Simulation summary

1. atomic Cl adsorbed on amorphous SiO2 with 4.1 Si-CH3 per nm², coverage 0.69 per nm²: r2SCAN+rVV10 (remark: not checked against measurements; one small patch, and a learned potential made the glass; at best metastable, as a reacted form is lower in r2SCAN+rVV10) adsorption energy (negative if bound) -0.43 eV, adsorption energy (against half a free Cl2 molecule) 0.88 eV
2. parallel bilayer of ZrSe2 on GaSe midway between AbbA BcA and AbbA CaB stacking, sites lettered from the bottom, anions in capitals, strained to a common lattice: rev-vdW-DF2 (remark: not checked against measurements; sensitive to the choice of valence shells) energy relative to AbbA BcA stacking 21.76 meV per unit cell, interlayer spacing between the facing atomic planes 3.224 Å
3. (100)-cut slab of θ-Al2O3 (C2/m) with 6 cationic layers and vacuum on both sides, indexed on a 11.8 × 2.9 × 5.6 Å cell, 2×1 cell, with 2 H2O taken up on each face per 33 Å² cell: one-shot HSE06 on r2SCAN+rVV10 orbitals and geometries (remark: this method missed its lab check; sensitive to the arrangement of H; the k-mesh can miss a band edge) ionisation energy (from the bulk band edge, mean of both faces) 6.88 eV
4. amorphous In-Ga-Zn-O (In:Ga:Zn = 2:1:2), O atom (neighbours Zn at 1.98 Å (which has 4 O), Zn at 2.00 Å (4 O), In at 2.09 Å (5 O), Zn at 2.16 Å (5 O); 2.48 Å from the defect) at interstitial H (charge -1; as H on metal; nearest metals Zn at 1.5 Å, Zn at 1.9 Å, Zn at 2.3 Å, In at 2.7 Å and Zn at 3.3 Å): HSE06 on r2SCAN geometries (remark: such values missed their lab check; a learned potential made the glass; usually not the lowest form at this charge; includes a lasting rearrangement of the glass; the sign means little, as η is near 1) quadrupole coupling C_Q of ¹⁷O 3.43 MHz, field-gradient asymmetry η 0.98
5. non-crystalline InGaZnO4 formed by cooling at 270 kelvin per picosecond, O atom (bonded to 2 Ga and 1 Zn; 3.56 Å from the defect) at interstitial H (charge -1; as a hydroxyl; nearest metals Ga at 2.4 Å, In at 2.5 Å, Zn at 2.5 Å, In at 2.8 Å and In at 2.8 Å): r²SCAN (remark: not checked against measurements; a learned potential made the glass; metals trap two of the electrons, and in HSE06 such forms are almost never as stable as charge +1; includes a lasting rearrangement of the glass; without the cell's charged background, about 0.2 eV higher per unit of positive charge; with the core hole its sign may differ) initial-state O 1s binding-energy shift (relative to its element's mean in the defect-free film) 0.10 eV, initial-state O 1s binding-energy shift (relative to the same atom without the defect) -0.16 eV
6. Mn–Y pair (neutral atoms, isolated), lowest electronic state found, spin-unrestricted: scalar-relativistic r2SCAN expectation value of S² (1.2 Å apart) 0.00, expectation value of S² (1.3 Å apart) 0.00, expectation value of S² (1.4 Å apart) 0.00, expectation value of S² (1.5 Å apart) 2.01, expectation value of S² (1.6 Å apart) 2.03, expectation value of S² (1.8 Å apart) 2.60
7. amorphous In2O3, 13 non-hydroxyl O atoms (those within 4 Å of the defect) at interstitial H (charge -1; as a hydroxyl; nearest metals In at 2.6 Å, In at 2.7 Å, In at 2.8 Å, In at 2.9 Å and In at 2.9 Å): r²SCAN (remark: not checked against measurements; a learned potential made the glass; it may ionize in a larger cell; metals trap two of the electrons, and in HSE06 such forms are almost never as stable as charge +1; includes a lasting rearrangement of the glass; without the cell's charged background, about 0.2 eV higher per unit of positive charge) mean initial-state O 1s binding-energy shift (relative to the same atoms without the defect) 0.00 eV
8. TaSi2 [P6222], hop of a host Ta atom into an adjacent Ta vacancy, 3.24 Å jump with fractional vector 0.5, 0, -0.33: RPBE (remark: not checked against measurements) energy barrier 5.27 eV
9. atomic Si adsorbed on Si-terminated HfSi(210) (axes b < c < a): optB88-vdW//rev-vdW-DF2 (remark: the same calculation in rev-vdW-DF2 missed its lab check) formation energy (against SiH4(g) and H2(g)) 0.05 eV
10. atomic N on the Ir(111) surface, 1.7 N atoms/nm², most stable site: rev-vdW-DF2 (remark: this method missed its lab check on pure metals) adsorption energy (N taken from gaseous NH3 minus 3/2 H2, negative if exothermic) 0.56 eV
11. bare Cu(111) slab, reaction Hf(NMe2)4 → Hf(NMe2)3* + NMe2* (Hf(NMe2)4 = tetrakis(dimethylamido)hafnium) at a full inhibitor layer of 1-octanethiol (bound by OctSH → C8H17S* + ½ H2; 6.1 per nm²), 1.48 nm² cell: rev-vdW-DF2//r2SCAN+rVV10 (remark: not checked against measurements; a structure isn't fully relaxed; a surface atom is drawn up, over an unknown barrier; from a constrained structure, not a true saddle; its electronic state is in doubt) transition-state energy (relative to the separated reactants) 3.35 eV, activation barrier (from the adsorbed state) 3.80 eV
12. rhombohedral Sb2Te3 [R-3m], Zn on Sb's site: r2SCAN+rVV10 with HSE06 band edges + a hydrogenic model with r2SCAN's band mass (remark: an unsure finite-size correction; spin-orbit coupling matters here, and is left out; this method missed its lab check) transition level above valence band (0/-1) 0.00 eV, transition level below conduction band (0/-1) 0.43 eV
13. amorphous In-Ga-Zn-O (In:Ga:Zn = 1:1:2), O atom (bonded to 1 In and 2 Zn; 2.76 Å from the defect) at interstitial H (charge +1; as a hydroxyl; nearest metals Zn at 2.3 Å, Zn at 2.6 Å, Zn at 2.6 Å, In at 2.7 Å and In at 2.8 Å): r²SCAN (remark: not checked against measurements; a learned potential made the glass; without the cell's charged background, about 0.2 eV higher per unit of positive charge; with the core hole its sign may differ) initial-state O 1s binding-energy shift (relative to its element's mean in the defect-free film) -0.50 eV, initial-state O 1s binding-energy shift (relative to the same atom without the defect) -0.03 eV
14. NO bound to hydroxylated monoclinic HfO2(-111), areal OH densities: terminal 2.3/nm², bridging 2.3/nm², coverage 0.76 per nm², intact: r2SCAN+rVV10 net Bader charge on the adsorbate -0.03 e, vacuum level shift on adsorption -0.12 eV, magnitude of the adsorbate's Hirshfeld spin moment 0.92 μB
15. Sr-substituted wurtzite ZnO (8.33% cation-site substitution), stress-free, one quasi-random Zn44Sr4O48 cell: PBEsol (remark: not checked against measurements) electromechanical coupling kt² 8.4 %
16. reaction Mo((CH3)3CN)2(N(CH3)2)2(g) + 6 HCHO(g) → Mo(s) + 4 C2H2(g) + 4 HCN(g) + 6 CO(g) + 15 H2(g): r2SCAN+rVV10//rev-vdW-DF2 (remark: this method missed its lab check, putting depositions too far uphill) electronic reaction energy 24.75 eV, reaction free energy with each gas at 1 bar (200 °C) 6.79 eV, reaction free energy with each gas at 1 bar (300 °C) 3.80 eV, reaction free energy with each gas at 1 bar (400 °C) 0.77 eV
17. interface between Si4O5N2 and Si(001), Si dangling bond (backed by three Si, a model of the Pb1 centre) near the interface, 1.0 Å into the Si from interface 2, total charge 0, reaction: Si• + NH3 → Si-NH2 + H: r²SCAN (remark: one path at one site in one model; the bonds that change differ from those named; the released atom ends up bonded, not free; not checked against measurements) energy of the final state relative to the neutral dangling bond alone and NH3 in the gas 0.49 eV
18. MoF(g) + e⁻ → Mo⁻(g) + F(g): CCSD(T)//ωB97X-D3(BJ) (remark: not checked against measurements) thermochemical threshold energy at 0 K 4.07 eV
19. gas-phase reaction Mo(NtBu)2(NH2)2 → Mo(NtBu)2(NH2) + NH2: a collision-limit estimate on r2SCAN-D4//PBE0-D3(BJ) (remark: not checked against measurements) log10 of an upper bound on the high-pressure rate constant in s⁻¹ (200 °C) -19.5, log10 of an upper bound on the high-pressure rate constant in s⁻¹ (300 °C) -12.8, log10 of an upper bound on the high-pressure rate constant in s⁻¹ (400 °C) -8.2
20. WBr* dissociation to W* and Br* on the W(110) surface: rev-vdW-DF2 W-Br distance in the transition state (breaking bond) 2.94 Å, magnitude of the transition state's imaginary frequency (rigid slab) 60 cm-1, net Bader charge on the adsorbate in the transition state -0.53 e, zero-point correction to the forward barrier -0.01 eV
21. gaseous WCl5(PMe3), name: pentachloro(trimethylphosphine)tungsten: binary-encounter-Bethe (BEB) theory on Hartree-Fock orbitals with an ωB97M-V threshold (remark: not checked against measurements; its ionization threshold is unsure; Hartree-Fock's electronic state may differ from DFT's) electron-impact ionization rate coefficient (Maxwellian electrons, kT = 2 eV) 5.6e-16 m³/s, electron-impact ionization rate coefficient (Maxwellian electrons, kT = 3 eV) 5e-15 m³/s, electron-impact ionization rate coefficient (Maxwellian electrons, kT = 5 eV) 3.6e-14 m³/s, electron-impact ionization rate coefficient (Maxwellian electrons, kT = 10 eV) 2e-13 m³/s
22. dissociative electron attachment to gas-phase AlCl2(OH) yielding Cl⁻ and AlCl(OH): r2SCAN-D4//ωB97X-D3(BJ) (remark: not checked against measurements) thermochemical threshold energy at 0 K 1.36 eV
23. AlH(CH3)2Br* → Al(CH3)2Br* + H* step on the Al-terminated γ-TiAl(110) slab: optB88-vdW//rev-vdW-DF2 (remark: this method puts whole depositions too far uphill; a bond is so stretched that an adsorbate may be little more than its pieces) reaction energy (each species adsorbed separately) -0.50 eV
24. Pca2₁ HfO2 with La on 3.12% and Ta on 3.12% of the cation sites, stress-free, one quasi-random Hf30LaTaO64 cell, uniform polarization reversal with oxygen crossing the cation planes, through Pbcm: r2SCAN+rVV10 (remark: not checked against measurements) switching barrier 160.4 meV per formula unit, energy of the reversed state relative to the start, with the dopants left in place 0.3 meV per formula unit, spontaneous polarization (half the charge switched along c) 68.0 μC/cm²